Calculated properties

When HBr/α-cristobalite SiO₂(101), single-silanol density 4.9 nm⁻² (coverage 0.61 per nm², intact) is calculated with RPBE-D3//r2SCAN+rVV10 (remark: the same calculation in r2SCAN+rVV10 missed its lab check), the ΔE_ads (negative means binding) is -0.30 eV.
When SnMe4 adsorbed on hydroxylated α-Al2O3(0001), with 15.3 bridging OH per nm² (coverage 0.73 per nm², intact) is calculated with r2SCAN+rVV10 (remark: not checked against measurements), the ΔE_ads (negative means binding) is -0.52 eV.
When trifluoroacetylacetone (enol) adsorbed on hydroxylated monoclinic HfO2(-111), with 2.3 terminal OH and 2.3 bridging OH per nm² (coverage 0.76 per nm², intact) is calculated with ωB97M-V//r2SCAN+rVV10 (remark: not checked against measurements; at best metastable, as a reacted form is lower in r2SCAN+rVV10), the ΔE_ads (negative means binding) is -1.62 eV.
When AlMe2Cl adsorbed on bare Si(100), with buckled dimers (p(2×2)) (coverage 0.85 per nm², intact) is calculated with CCSD(T)-corrected RPA+rSE//r2SCAN+rVV10 (remark: not checked against measurements; partly dissociated, with a bond stretched by over 18%; counts from the monomer, though the vapour can be largely dimers; at best metastable, as a reacted form is lower in r2SCAN+rVV10), the ΔE_ads (negative means binding) is -1.96 eV.